Simulation summary

Task: estimate the HSE03 result for a freestanding sheet of Sb2S3.
Answer: VBM depth below vacuum 5.83 eV